According to r²SCAN+rVV10, C19H16N2OS [P1, no. 1] has an elastic modulus c24 of -0.5 GPa, an elastic modulus c25 of -1.3 GPa, an elastic modulus c26 of -1.7 GPa, an elastic modulus c34 of 2.0 GPa, an elastic modulus c35 of 1.9 GPa and an elastic modulus c36 of 0.3 GPa. At the r²SCAN level, intermetallic Th2ScNi2 [P4/mbm, no. 127] shows a density of states at the Fermi energy of 0.80 per eV per atom.